Within DFT-HSE06, francium molybdenum fluoride (Fr$_3$MoF$_6$) (Fm-3m, no. 225) is found to have a calculated band gap of 3.07 eV.
CsIOF$_4$ (Pnma, no. 62) was studied in DFT-HSE06, where its calculated band gap equals 6.64 eV.
Within DFT-HSE06, gadolinium telluride (GdTe$_3$) (Cmcm, no. 63) is found to have a calculated band gap of 0.00 eV.
Within DFT-HSE06, magnesium gallium chromium selenide (Mg$_3$Ga$_2$Cr$_{12}$Se$_{24}$) (I-4m2, no. 119) is found to have a calculated band gap of 1.09 eV.
Within DFT-HSE06, C12H12N2O6 (P-1) is found to have a calculated band gap of 3.82 eV.
Within DFT-HSE06, calcium chromium niobium oxide (Ca$_2$CrNbO$_6$) (Fm-3m, no. 225) is found to have a calculated band gap of 3.09 eV.
InCrSe3 (P21/m) was studied in r2SCAN+rVV10, where its calculated band gap equals 0.62 eV.
Within DFT-r2SCAN, the Sc-Ir-Al compound ScIr$_6$Al$_5$ (Immm, no. 71) is found to have a calculated band gap of 0.00 eV.